DFT results

formula, symmetry, case, method, remark, result
amorphous InGaZnO4 with 6.9 OH per nm², -, "etch step *In + *OH + HCl(g) + H2O(g) → *In-Cl + H2O(g) + H2O(g) (HCl turning OH into H2O, with H2O as the proton's relay, with its Cl going to In), 1.16 nm² cell", RPBE//r2SCAN+rVV10, "not checked against measurements; one patch of a glass that a learned potential made; the surface is metastable, as it has a lower form", "co-adsorption energy of both molecules before reaction (negative if bound) -0.17 eV; reaction energy (from the separated reactants to the separated products) -0.91 eV; reaction energy (from the separated reactants to the adsorbed products, before desorption) -1.42 eV; desorption energy of both gaseous products 0.51 eV"
"amorphous multicomponent oxide with In, Ga and Zn cations in a mole ratio of 1:4:1", -, "O atom (bonded to 3 Ga; 2.35 Å from the defect) at interstitial H (charge -1; as a hydroxyl; nearest metals Ga at 2.4 Å, Ga at 2.5 Å, Ga at 2.9 Å, In at 3.1 Å and Ga at 3.3 Å)", r2SCAN meta-GGA, "such values missed their lab check; a learned potential made the glass; metals trap two of the electrons, and in HSE06 such forms are almost never as stable as charge +1", quadrupole coupling C_Q of ¹⁷O 4.50 MHz; field-gradient asymmetry η 0.21
uncovered amorphous HfO2 surface, -, "reaction Hf* + ZrCl4(g) → [1 Zr in Hf's place]* + HfCl4(g) at a top Hf atom (originally bonded to 5 O), 1.19 nm² cell", rev-vdW-DF2//r2SCAN+rVV10, not checked against measurements; one patch of a glass that a learned potential made, reaction energy of the conversion -0.02 eV
"amorphous multicomponent oxide with In, Ga and Zn cations in a mole ratio of 1:3:6", -, "Zn atom (bonded to 4 O at 1.92 to 2.11 Å), defect-free, quenched sample 1", HSE06 on r2SCAN geometries, such values missed their lab check; a learned potential made the glass, quadrupole coupling C_Q of ⁶⁷Zn 23.0 MHz
CuAl, "C2/m, No. 12", "vacancies created by randomly removing Al atoms, 3.0 per 100 lattice sites, or 6% of the Al sites", r2SCAN on PBEsol geometries, -, rough share of the projected density of states at the Fermi level (on Al) 25 %; rough share of the projected density of states at the Fermi level (on Cu) 75 %
the gas-phase reaction Ir(allyl)(CO)2 → Ir(CO)2 + allyl, -, -, a collision-limit estimate on PBE0-D3(BJ), not checked against measurements; spin-orbit coupling is treated only roughly, log10 of an upper bound on the high-pressure rate constant in s⁻¹ (200 °C) -17.8; log10 of an upper bound on the high-pressure rate constant in s⁻¹ (300 °C) -11.4; log10 of an upper bound on the high-pressure rate constant in s⁻¹ (400 °C) -6.9
"amorphous multicomponent oxide with In, Ga and Zn cations in a mole ratio of 2:1:1", -, "In atom (bonded to 4 O; to 5 O without the defect; 3.56 Å from the defect) at interstitial H (charge -1; as a hydroxyl; nearest metals In at 2.6 Å, In at 2.6 Å, Ga at 2.6 Å, In at 3.0 Å and In at 3.1 Å)", r2SCAN meta-GGA, "such values missed their lab check, which had only other elements; a learned potential made the glass; it may ionize in a larger cell; metals trap two of the electrons, and in HSE06 such forms are almost never as stable as charge +1; includes a lasting rearrangement of the glass", quadrupole coupling C_Q of ¹¹⁵In -325 MHz; field-gradient asymmetry η 0.15
dissociation of gaseous MoFCl2⁺ into MoCl2 and F⁺, -, -, ωB97M-V//ωB97X-D3(BJ), not checked against measurements, dissociation energy at 0 K 13.47 eV
vitreous SiO2, -, "one CH4 molecule, at one cell's lowest site, centred 3 Å from the nearest atom of the undisturbed glass, closest contact H to O 2.44 Å", r2SCAN on r2SCAN+rVV10 geometries, not checked against measurements; a learned potential made the glass, "solution energy (from the free gas, negative if bound) 0.01 eV"
vapor-phase oxidative addition (OA) step PtCl2(CO)2 + SiH2Cl2 → PtH(SiHCl2)Cl2(CO)2, -, -, transition-state theory with Eckart tunneling on ωB97M-V//ωB97X-D3(BJ), this method missed its lab check on rates; may be far slower at low pressure, "log10 of the reaction probability per collision (100 °C, high-pressure limit) -17.5; log10 of the reaction probability per collision (200 °C, high-pressure limit) -14.9; log10 of the reaction probability per collision (300 °C, high-pressure limit) -13.2; log10 of the reaction probability per collision (400 °C, high-pressure limit) -12.0"
Al(CH3)F2 adspecies on the Al termination of Al3Ta(110), -, -, RPBE//rev-vdW-DF2, the same calculation in rev-vdW-DF2 missed its lab check, "adsorption energy (negative if bound) -1.42 eV; formation energy (against Al(s), CH4(g), HF(g) and H2(g)) -3.30 eV"
Rh2Si, "Pnma, No. 62", Rh–Si vacancy pair, DFT (PBEsol), not checked against measurements, binding energy (positive if they attract) (Si vacancy and Rh vacancy) 0.10 eV
gaseous pyridazine, -, -, ωB97M-V//ωB97X-D3(BJ), more diffuse functions might bind the anion more; the ion is at best metastable, C 2p share of the extra electron's orbital in the relaxed anion 50 %; N 2p share of the extra electron's orbital in the relaxed anion 46 %; root-mean-square radius of the extra electron's orbital in the relaxed anion 2.0 Å
AlH on the (0001) surface of ruthenium, -, -, rev-vdW-DF2, -, net Bader charge on the adsorbate 0.83 e; work function change on adsorption (one adsorbate per 1.02 nm²) -0.43 eV; highest harmonic wavenumber of the adsorbate 1600 cm-1
SiO2 on a Si(001) substrate, -, "Si dangling bond (backed by three Si, a model of the Pb1 centre) with N in place of the Si near the interface, 0.7 Å into the Si from interface 2", HSE06 hybrid DFT, one site in one model; one charge is only metastable; this method missed its lab check, transition level above valence band of Si (0/-2) 1.72 eV
wurtzite Al0.75Sc0.25N doped with 8.33% La on the cation sites, -, "(0001) film at +3% biaxial strain, one quasi-random Al32Sc12La4N48 cell", r2SCAN meta-GGA, not checked against measurements, longitudinal sound speed along c at open circuit 8.06 km/s
Cu(111)-adsorbed SiH3OCH(CH2N(CH3)2)(CH3), -, -, rev-vdW-DF2, "this method missed its lab check; some starts fell apart, so it may be short-lived", "adsorption energy (negative if bound) -0.60 eV; formation energy (against CH4(g), NH3(g), H2O(g), SiH4(g) and H2(g)) 3.22 eV"
"loss of one H atom from adsorbed C2H6 to the Mo(321) surface, leaving C2H5* and H*", -, -, optB88-vdW//rev-vdW-DF2, the same calculation in rev-vdW-DF2 missed its lab check, activation barrier from the adsorbed reactant 0.59 eV; energy of the transition state relative to the gas-phase reactant 0.19 eV
gas-phase reaction AlH2Cp → AlH + CpH, -, -, optB88-vdW//PBE0-D3(BJ), the same calculation in ωB97M-V missed its lab check, reaction enthalpy at 298 K 186.7 kJ/mol
"amorphous multicomponent oxide with In, Ga and Zn cations in a mole ratio of 1:1:2", -, "O atom (neighbours Zn at 1.94 Å (which has 4 O), Zn at 1.97 Å (4 O), Zn at 1.99 Å (4 O), In at 2.25 Å (6 O)), defect-free, quenched sample 3, 1 eV broadening, energy scale calibrated to ZnO's measured peak", r2SCAN with a full core hole, not checked against measurements; a learned potential made the glass, peak cross-section of the O K-edge absorption (1st of 3 peaks) 0.94 Mb; peak cross-section of the O K-edge absorption (2nd of 3 peaks) 1.09 Mb; peak cross-section of the O K-edge absorption (3rd of 3 peaks) 0.47 Mb
joint attack of aqueous HF and H3O⁺ on cluster-modeled low-k organosilicate (Si(CH3)2(OH)-OH) with Si-O bond rupture, -, "3 further explicit waters, etchant at 1 mol/L, its parts already together, direct path with no adduct", ωB97M-V/SMD//B3LYP-D4, this method missed its lab check, "Gibbs energy barrier at 25 °C (largest rise from the reactants or any minimum reached first) 56.8 kJ/mol; log10 of the Eyring rate per bond in s⁻¹ (25 °C, 1 mol/L of preassociated etchant) 2.8"
MoSi2 (moly disilicide), "I4/mmm, No. 139", magnesium replacing molybdenum (Mg_Mo), DFT (PBEsol), not checked against measurements, "formation energy relative to that of Mg's most stable site (extreme Mo-rich limit, where a native defect costs no energy) 5.72 eV; formation energy relative to that of Mg's most stable site (extreme Si-rich limit, where a native defect costs no energy) 0.00 eV; formation energy relative to that of Mg's most stable site (chemical potentials midway between their two extremes) 1.41 eV"
pair of neutral Co and As atoms in vacuum, -, "lowest electronic state found, relative to the separate atoms", scalar-relativistic CCSD(T), not checked against measurements, interaction energy (1.4 Å apart) 12.50 eV; interaction energy (1.5 Å apart) 6.841 eV; interaction energy (1.6 Å apart) 3.342 eV; interaction energy (1.8 Å apart) 0.058 eV; interaction energy (2 Å apart) -1.219 eV
the gas-phase dissociative electron attachment e⁻ + La(OMe)2 → La(OMe) + OCH3⁻, -, -, B2GP-PLYP-D3(BJ)//ωB97X-D3(BJ), not checked against measurements, thermochemical threshold energy at 0 K 3.15 eV